amorphous HfO2 with 6.7 OH per nm², reaction O-[C4H12NSi]* + Hf(MeCp)2Me2 → O-Hf(MeCp)2Me* + [C4H12NSi]Me (Hf(MeCp)2Me2 = dimethylbis(methylcyclopentadienyl)hafnium) at a full inhibitor layer of bis(dimethylamino)dimethylsilane (bound by SiMe2(NMe2)2 + H* → SiC4H12N* + C2H7N; 1.7 per nm²), 1.19 nm² cell by HSE06-D3(BJ)//r2SCAN+rVV10 (remark: not checked against measurements; crowded by its periodic images; from a constrained structure, not a true saddle; one patch of a glass that a learned potential made; other bonds change too) → activation energy from the adsorbed state 3.82 eV
Si(110)-H surface, reaction Si2H6(g) + H* → SiH3* + SiH4(g) (exchange with a surface group; the molecule's Si atom gives one of its own H atoms to the leaving group, and takes the surface's) at a surface Si atom, lateral cell area of 1.25 nm² by ωB97M-V//r2SCAN+rVV10 with a CCSD(T) cluster correction (remark: not checked against measurements) → activation barrier relative to the adsorbed state 1.97 eV, TS energy vs. separated reactants 1.69 eV, E_b,rev referenced to the adsorbed products 2.14 eV, overall activation energy, largest rise from any state to a later one, with desorption included 1.97 eV
silanol-terminated SiO2(101) in the α-cristobalite structure, α_OH = 4.9 OH/nm² (single silanols only), reaction O-SiMe3* + N2O → O-SiMe2(OMe)* + N2 (oxidant's insertion; following O-H* + SiMe3(NMe2) → O-SiMe3* + HNMe2; the grafted Si is bonded to one O of the surface), lateral cell area of 1.63 nm² by r2SCAN+rVV10 (remark: not checked against measurements) → activation barrier relative to the adsorbed state 2.66 eV, TS energy vs. separated reactants 2.35 eV, E_b,rev referenced to the adsorbed products 5.54 eV, overall activation energy, largest rise from any state to a later one, with desorption included 2.66 eV
amorphous Al2O3 with 7.2 OH per nm², reaction C2H5S* → C2H4 + S* + H* at a full inhibitor layer of ethanethiol (bound by EtSH + OH* → C2H5S* + H2O; 4.5 per nm²), 1.11 nm² cell by optB88-vdW//r2SCAN+rVV10 (remark: r2SCAN+rVV10 missed its lab check on layers' densities and losses; one patch of a glass that a learned potential made; the slab has a lower form) → E_a 2.26 eV, reaction energy with products adsorbed 1.87 eV, reaction energy with products at infinite separation 2.06 eV, E_des of the gaseous product 0.19 eV
bare Ru(0001) slab, reaction C5HF6O2* + H2 → Hhfac + H* at a full inhibitor layer of hexafluoroacetylacetone (enol) (bound by Hhfac → C5HO2F6* + ½ H2; 2.5 per nm²), slab cell with a surface area of 1.57 nm² by RPBE//r2SCAN+rVV10 (remark: r2SCAN+rVV10 missed its lab check on layers' densities and losses; the adsorbed molecule has a nearly broken bond) → activation energy from the adsorbed state 0.70 eV
bare W(110) slab, reaction PhNMe2 → C8H10N* + H* (by C-H scission; PhNMe2 = N,N-dimethylaniline), slab cell with a surface area of 1.13 nm² by rev-vdW-DF2//r2SCAN+rVV10 (remark: r2SCAN+rVV10 missed its lab check on barriers) → activation energy from the adsorbed state 0.80 eV, apparent activation energy relative to the separated reactants -2.46 eV
fluorinated m-ZrO2(-111) with 18.0 F/nm², ligand transfer F* + AlCl3 → Cl* + AlFCl2, which hands Cl to a top Zr atom (originally bonded to 5 F and 3 O), A = 1.33 nm² per surface cell by HSE06-D3(BJ)//r2SCAN+rVV10 (remark: r2SCAN+rVV10 missed its lab check on barriers; a higher saddle may lie on the way; the starting site has a lower form; the surface is metastable, as it has a lower form) → activation barrier relative to the adsorbed state 0.78 eV, E_TS relative to the separated reactants -0.78 eV, reverse barrier height referenced to the adsorbed products 0.01 eV, overall energy barrier, desorption included (largest energy rise from any state to any later state) 1.68 eV
β-Si3N4(10-10) surface with 4.5 NH2/nm² and 4.5 NH/nm², reaction NH2* + H2S → SH* + NH3 (surface group's replacement), lateral cell area of 1.32 nm² by ωB97M-V//r2SCAN+rVV10 with a CCSD(T) cluster correction (remark: not checked against measurements) → ΔE‡ (from an intermediate) 0.94 eV, TS energy vs. separated reactants 0.61 eV, E_b,rev referenced to the adsorbed products 0.70 eV, overall activation energy, largest rise from any state to a later one, with desorption included 0.99 eV
model native oxide of W: a-WO3, 4.1 OH nm⁻², reaction MoO2(acac)2 → MoO2(acac)* + acac* (MoO2(acac)2 = bis(acetylacetonato)dioxomolybdenum), slab cell with a surface area of 1.46 nm² by rev-vdW-DF2//r2SCAN+rVV10 (remark: r2SCAN+rVV10 missed its lab check on barriers; from a constrained structure, not a true saddle; one patch of a glass that a learned potential made) → activation energy from the adsorbed state 1.69 eV, apparent activation energy relative to the separated reactants 0.38 eV
Ge(100)-(2×1), with one H on each dimer atom, etch step (*Ge)2(*GeH)GeH + NH3(g) → (*Ge)2GeH(NH2) + *GeH2 (NH3 breaking the Ge-Ge dimer bond), 1.28 nm² cell by HSE06-D3(BJ)//r2SCAN+rVV10 with a ωB97M-V cluster correction (remark: r2SCAN+rVV10 missed its lab check on barriers) → activation barrier relative to the adsorbed reactants 1.17 eV, E_TS (relative to separated reactants) 0.95 eV, reverse activation energy 0.67 eV, overall energy barrier (largest rise from any state to a later one) 1.17 eV
otherwise H-covered 4H-SiC(0001) with bilayer steps, reaction SiH4(g) → SiH3* + H* (dissociative adsorption) at two neighbouring atoms of a step's edge (bare C and bare C), 2.62 nm² cell by HSE06-D3(BJ)//r2SCAN+rVV10 (remark: r2SCAN+rVV10 missed its lab check on barriers; a spin crossing wasn't calculated; its electronic state is in doubt) → activation barrier relative to the adsorbed state 0.17 eV, TS energy vs. separated reactants -0.14 eV, reverse activation energy 4.07 eV, overall energy barrier (largest rise from any state to a later one) 0.17 eV
Si(001)-(2×1) with all other surface sites capped by H, reaction AsH3(g) → AsH2* + H* (dissociative adsorption) at the two atoms of one dimer (bare Ge and bare Ge), lateral cell area of 2.36 nm² by ωB97M-V//r2SCAN+rVV10 with a CCSD(T) cluster correction (remark: r2SCAN+rVV10 missed its lab check on barriers) → activation barrier relative to the adsorbed state 0.75 eV, TS energy vs. separated reactants -0.01 eV, reverse activation energy 2.09 eV